Computed values

At the r²SCAN level, CaBi3O7 in #62 shows an optical transmission window width above the lowest-energy plasmon of 0.37 eV, a hyperbolic window width ΔE of 0.10 eV, a C*_ab of 9, a CIELAB L* of 46, an a* of 9 and a CIELAB yellow-blue coordinate b* of -1. According to r²SCAN, the (101) face of Dy2LuPbB in #123 has a surface energy per unit area of 1.4 J/m^2. According to HSE, Dy2O3 in #206 (remark: 4f levels left out) has a calculated minimum vertical gap between the valence and conduction bands of 5.50 eV and a calculated band gap including spin-orbit coupling of 5.46 eV. When it is measured, the band gap is 5.0 eV and the band gap is 4.9 eV. At the Boltzmann equation in r²SCAN level, GaAlN2 in #156 (temperature: 300, grain: 20) shows a directionally averaged lattice thermal conductivity κ_L at 300 K from the r2SCAN phonon BTE of 188.61 W/(m·K), a lattice contribution to the thermal conductivity along the least conducting axis at 300 K, calculated by solving the BTE with the r²SCAN functional of 135.55 W/(m·K), a κ_L,max/κ_L,min at 300 K (r2SCAN, BTE) of 1.59, an average phonon linewidth-to-frequency ratio at 300 K from the Boltzmann transport equation with r2SCAN of 0.31 %, a wave-like tunneling fraction of the lattice thermal conductivity at 300 K from the Boltzmann transport equation with r2SCAN of 0.03 % and an average lattice thermal conductivity at 300 K for a grain size of 20 nm (r2SCAN) of 19.6 W/(m·K). At the r²SCAN level, the (100) surface of MnFe3Co4 in Im-3m shows a surface energy per unit area of 2.9 J/m^2. At the r²SCAN level, the (11-20) surface of CeCdN2 in P3m1 shows a surface energy per unit area of 1.1 J/m^2. According to r²SCAN, Mg2ZrAlB8 in #10 has a B_0 of 177 GPa. At the r²SCAN+rVV10 level, Ba6PdTi2O11 in Immm shows a density of 6.33 g cm⁻³, a decomposition energy ΔE_d (compound minus competing phases) of -13 meV/atom and a cohesive energy of 5.98 eV atom⁻¹. According to r²SCAN+rVV10, Ge3Si4H2Se3Cl6 in #14 has a mean atomic volume of 25 Å³ per atom. At the r²SCAN+rVV10 level, MgZnGe2As4 in P2221 shows a mean atomic volume of 24 Å³ per atom. At the r²SCAN+rVV10 level, PdPS in #60 shows a density of 5.18 g cm⁻³, a decomposition energy ΔE_d (compound minus competing phases) of -60 meV/atom and a cohesive energy of 4.20 eV atom⁻¹. Experimentally, PdPS (Pbcn) has a density of 5.23 g/cm³ (PdPS type, 298 K, X-ray density). At the HSE level, Li2Zn2InGaP4 in #156 shows an enthalpy of formation of -0.5 eV atom⁻¹. According to r²SCAN with the gap of HSE06, with independent particles, Ba2Fe4OS5 in #4 (gap: HSE06, wavelength: 193, period: 100, width: 30, height: 135) has an optical constant n of the film at a wavelength of 193 nm of 2.21 and a thin-film extinction coefficient (k) at λ = 193 nm of 1.15. According to r²SCAN+U, DyMnO3 in P63cm has a B_0 of 169 GPa. Measurements on DyMnO3 (orthorhombic, Pnma) find a bulk modulus of 192 GPa (synchrotron XRD). At the r²SCAN level, Ta3B8 in #191 shows an enthalpy of formation of -0.6 eV atom⁻¹. At the r²SCAN level, the (10-14) face of LaScTe2 in #166 shows a work function of 3.0 eV.